Calculated properties

crystal  space group  case  method  result
ZrN  Immm  Hf substituting for Zr, under +3% of biaxial strain in the (110) plane, 6.25% Hf  DFT-PBEsol  near-Fermi-level density of states (DOS, window half-width ≈ 0.4 eV) 0.317 states/eV per atom
BiSbSeTe₂  R3m  sheet, 1 layer  LAK  electron effective mass 0.12 m_e
VSiC₂  R3m  Sc substitutional on vanadium (Sc_{V}), 1 in 7  DFT-r2SCAN  near-Fermi-level density of states (DOS, window half-width ≈ 0.4 eV) 0.371 states/eV per atom
HfMo₂TiO₈  P2/m  -  SevenNet-0 (machine-learned potential)  Γ-point frequency of the computational cell's topmost phonon branch 733.6 1/cm